Computed values

According to PET-OMat-S (machine-learned potential), VNi2Si3 (space group No. 115) has a VRH shear modulus G of 66.10 GPa, a Hill-averaged Young's modulus of 174.2 GPa, an elastic constant C11 of 250.0 GPa, an elastic constant C12 of 97.65 GPa, an elastic constant C13 of 125.5 GPa and an elastic constant C33 of 239.3 GPa.
According to DFT-r2SCAN, the (11-20) facet of Al3BN2P2 (space group No. 156) (8.2 Å slab) has a surface formation energy of 0.60 J/m^2.